ZrN [P63/mmc], neutral H at an interstitial site, under +0.8% of biaxial strain in the (0001) plane, 36-atom cell, Zr-rich by DFT-PBEsol -> formation energy 0.50 eV
WSTe [P-6m2], neutral W vacancy (next to 6 Te), under -1.2% of biaxial strain in the (0001) plane, 24-atom cell, from the pure elements by PBE+D3(BJ) (remark: doubtful) -> formation energy 2.09 eV
tetragonal WSi2 [I4/mmm], neutral W vacancy, 27-atom cell, W-rich by DFT-PBEsol -> formation energy 3.37 eV
ordered Hf0.25Ti0.25Zr0.5O2 [C222], neutral O vacancy (next to 1 Ti and 2 Zr), 36-atom cell, from the pure elements by DFT-PBEsol -> formation energy 5.97 eV
SiP2 [Pbam], neutral Si vacancy (site 1 of 2), 48-atom cell, P-rich by PBE+D3 (remark: doubtful: it includes the strain energy of another functional's geometry) -> formation energy 2.18 eV
ordered Si2.5Ge0.5N4 [Pm], neutral N vacancy (site 7 of 8), 42-atom cell, from the pure elements by SevenNet-0 (machine-learned potential) -> formation energy 5.61 eV
Hf3ZrO8 [I-42m], neutral O vacancy (next to 1 Hf and 1 Zr), 24-atom cell, from the pure elements by MACE-MPA-0+D3(BJ) (machine-learned potential) -> formation energy 5.93 eV
C16 Zr2Fe, neutral Fe-on-Zr antisite defect, 24-atom cell, Fe-rich by DFT-PBEsol -> formation energy 0.89 eV
ordered Hf0.5Ti0.5Si2 [F222], neutral Ti vacancy, 36-atom cell, from the pure elements by DFT-r2SCAN (remark: doubtful: it includes the strain energy of another functional's geometry) -> formation energy 4.35 eV
TiPtSi2 [Pm], neutral Pt-on-Ti antisite (site 2 of 4), 32-atom cell, from the pure elements by DFT-PBEsol -> formation energy -0.82 eV
ScCu2GaO4 [P-3m1], neutral Ga vacancy, 32-atom cell, from the pure elements by DFT-r2SCAN -> formation energy 6.90 eV
ScPb2TaO6 [Amm2], neutral O vacancy (next to 1 Pb, 1 Sc and 1 Ta), 30-atom cell, from the pure elements by DFT-PBEsol -> formation energy 5.19 eV